Calculated properties

Task: estimate the transition-state theory on optB88-vdW//r²SCAN+rVV10 result for dicarbonyl(cyclopentadienyl)cobalt adsorbed on a full inhibitor layer of acetic acid (bound by AcOH → C2H3O2* + ½ H2; 7.6 per nm²) on bare Ru(0001) (1.57 nm² cell) (remark: not checked against measurements; with estimated vibrations).
Answer: log10 of the rate constant for non-dissociative desorption in s⁻¹ at 150 °C 11.8 and log10 of the rate constant for non-dissociative desorption in s⁻¹ at 250 °C 12.8

Q: What does transition-state theory on HSE06-D3(BJ)//r²SCAN+rVV10 give for tricarbonyl(trimethylenemethane)ruthenium adsorbed on a full inhibitor layer of butanethiol (bound by BuSH → C4H9S* + H*; 0.7 per nm²) on dried amorphous SiO2, with strained, exposed Si and 1.4 free OH per nm² (1.45 nm² cell) (remark: not checked against measurements; one patch of a glass that a learned potential made; the slab has a lower form; with estimated vibrations)?
A: The activation energy of non-dissociative desorption at 250 °C (Arrhenius) is 0.62 eV, the log10 of the rate constant for non-dissociative desorption in s⁻¹ at 150 °C is 10.2, the log10 of the rate constant for non-dissociative desorption in s⁻¹ at 250 °C is 11.6 and the log10 of the rate constant for non-dissociative desorption in s⁻¹ at 350 °C is 12.6.